orthorhombic NbSiC2(100) slab (space group Pmn21), 6.3 Å slab / HISS / electron affinity χ 4.12 eV
Pb2SnSSe2 (space group Imm2), (100) surface, 6.3 Å film / SCAN / electron affinity χ 4.26 eV
zinc molybdate, B dopant on a Zn site in a sheet, 1-in-6 replacement / HISS (remark: doubtful) / electron affinity χ 4.75 eV
monoclinic AuGaS2(010) slab (space group Cc), 16.8 Å slab / rev-vdW-DF2 / electron affinity χ 4.40 eV
triclinic CsGeTaS5(010) slab (space group P-1), 13.2 Å slab / DFT-PBEsol / electron affinity χ 4.16 eV
triclinic ZnTiO3(001) slab (space group P-1), 10.0 Å slab / DFT (LDA) / electron affinity χ 4.72 eV
monoclinic ZnAs2(001) slab, 3.9 Å slab / DFT-r2SCAN / electron affinity χ 4.60 eV
trigonal TiSiC2(11-20) slab (space group P3m1), 6.5 Å slab / DFT-r2SCAN / electron affinity χ 3.28 eV
tetragonal Cd2ZnSeTe2(100) slab (space group I-4m2), 8.8 Å slab / DFT-r2SCAN / electron affinity χ 3.80 eV
monoclinic Cu2CdGeSSe3(010) slab (space group Cm), 12.0 Å slab / HSEsol / electron affinity χ 4.46 eV
monoclinic ZnSeF(100) slab (space group C2), 6.8 Å slab / DFT-HSE06 / electron affinity χ 4.81 eV
double perovskite Ca2FeOsO6(010) slab, 11.0 Å slab / HISS (remark: doubtful: the run may have ended in a false, metastable or unconverged electronic or spin state) / electron affinity χ 4.63 eV